Simulation summary

Zn(BF4)2 (C2/c); r²SCAN and r²SCAN+rVV10; static dielectric constant: 3.8
NiGa2GeO6 (C2/c), at 600 K; r²SCAN+U; frequency below which heat is carried in 100 nm grains (50%): 90 cm-1; frequency below which heat is carried in 100 nm grains (90%): 232 cm-1
Ba₂HfS₂Te₂ (I4/mmm, no. 139), at 300 K; r²SCAN+rVV10; median free path (heat carriers): 22 nm; median speed (heat carriers): 1.8 km/s; median lifetime (heat carriers): 11 ps
CdIn2Se4 (I-42m); r²SCAN + SOC; undoped conductivity over relaxation time (a, 600 K): 5.7e-05 ×10¹⁸ per Ω m s; undoped conductivity over relaxation time (a, 900 K): 0.0047 ×10¹⁸ per Ω m s; undoped conductivity over relaxation time (c, 600 K): 4.9e-05 ×10¹⁸ per Ω m s; undoped conductivity over relaxation time (c, 900 K): 0.0040 ×10¹⁸ per Ω m s
GdCuO2 (P63/mmc), at 600 K; r2SCAN; frequency below which heat is carried (50%): 43 cm-1; frequency below which heat is carried (90%): 124 cm-1
ZnSiSb2 (I-42d); r²SCAN+rVV10 and r²SCAN; largest shear thickness coupling k2: 0.1 %; largest clamped film e31f: 0.11 C/m²; largest harvesting figure: 0.1 GPa
FeGe₂O₄ (Imma, no. 74); r²SCAN+U (remark: has imaginary modes; without LO-TO splitting); highest zone-center phonon: 630 cm⁻¹
Y-Mg-Cu compound YMgCu₄ (F4̄3m, no. 216); r2SCAN; plasma energy: 4.7 eV; root mean square Fermi speed: 0.57 ×10⁶ m/s; coupling weighted logarithmic mean phonon energy: 16 meV; coupling weighted root mean square phonon energy: 18 meV; lambda times mean square phonon energy: 81 meV²; phonon energy below which half of lambda lies: 16 meV
C₆Ca₃FeMg₂O₁₈ (P1̄, no. 2); r²SCAN+U; rms displacement along one axis at 298 K (Ca): 0.091 Å; rms displacement along one axis at 298 K (Mg): 0.083 Å; rms displacement along one axis at 298 K (Fe): 0.082 Å; rms displacement along one axis at 298 K (C): 0.082 Å; rms displacement along one axis at 298 K (O): 0.101 Å
Cl₂FTb (C2/c, no. 15), at 300 K; r2SCAN; lattice thermal conductivity (a): 2.5 W/(m K); lattice thermal conductivity (b): 1.9 W/(m K); lattice thermal conductivity (c): 2.9 W/(m K)
BiOSbSr₄ (I4mm, no. 107); r²SCAN and r²SCAN+rVV10; highest polar longitudinal frequency: 333 cm-1
TeO2 (P-1), electrons; HSE06 + SOC; Seebeck coefficient at 900 K (doping 1e+18 per cm³): -723 μV/K; Seebeck coefficient at 900 K (doping 1e+19 per cm³): -525 μV/K; Seebeck coefficient at 900 K (doping 1e+20 per cm³): -329 μV/K; Seebeck coefficient at 900 K (doping 1e+21 per cm³): -146 μV/K
iron orthogermanate (Fe₂GeO₄) (I4₁/a, no. 88), at 600 K; r²SCAN+U; median free path (heat carriers): 18 nm; median speed (heat carriers): 3.4 km/s; median lifetime (heat carriers): 5.1 ps
YTa3N6 (P21/m); HSE06 + SOC; undoped carriers of each sign (600 K): 2.3e+14 per cm³; undoped carriers of each sign (900 K): 3.3e+16 per cm³
ZnInAlTe₄ (zinc indium aluminum telluride) (I4̄, no. 82), at 300 K; r²SCAN+rVV10; lattice thermal conductivity (a): 4.4 W/(m K); lattice thermal conductivity (b): 4.4 W/(m K); lattice thermal conductivity (c): 5.1 W/(m K)
Cl₂Hg₃Se₂ (I2₁3, no. 199), at 300 K; r²SCAN+rVV10; frequency below which heat is carried in 100 nm grains (50%): 16 cm-1; frequency below which heat is carried in 100 nm grains (90%): 68 cm-1